Pt2SnBi intermetallic, film with its surfaces parallel to the (001) planes, about 15 Å thick ({10-10} on the underlying hexagonal axes), with Sb for the outermost Bi by PBEsol → mean distance to the nearest neighbour 2.733 Å, height between the outermost atoms 12.97 Å, distance from a replaced site to the nearest atom of the rest of the film 2.745 Å
NbNiAl2 (space group I-4m2), (100) surface, 5.7 Å film by r2SCAN → mean distance to the nearest neighbour 2.581 Å, distance between the film's outermost nuclei 3.953 Å, shortest distance between two atoms 2.527 Å
BaCrS2 (barium chromium sulfide) (space group P4/nmm), (100) facet, 6.8 Å film by PBEsol → mean distance to the nearest neighbour 2.527 Å, distance between the film's outermost nuclei 4.728 Å, shortest distance between two atoms 2.313 Å
(11-20)-oriented ordered Hf1.5Zr0.5BiP surface (space group P3m1), 3.8 Å film by r2SCAN → mean distance to the nearest neighbour 2.625 Å, distance between the film's outermost nuclei 3.551 Å, shortest distance between two atoms 2.508 Å